First-principles data

1. fluorinated α-Al2O3(0001), with 5.1 terminal F and 5.1 bridging F per nm², recoil ejection of AlF from the surface, kick along the outward normal to the group AlF as a whole, which has 2 Al-O and 1 Al-F bonds to the surface and whose Al lies 1.61 Å below the highest atom, 1.37 nm² cell at 0 K, one trajectory after a recoil of 14.15 eV: r2SCAN molecular dynamics attractive force drawing AlF back to the surface after 7.04 fs 6.14 eV/Å, attractive force drawing AlF back to the surface after 14.48 fs 7.39 eV/Å, attractive force drawing AlF back to the surface after 23.37 fs 6.68 eV/Å, attractive force drawing AlF back to the surface after 37.62 fs 1.52 eV/Å, attractive force drawing AlF back to the surface after 50.63 fs 1.06 eV/Å, attractive force drawing AlF back to the surface after 66.79 fs 0.35 eV/Å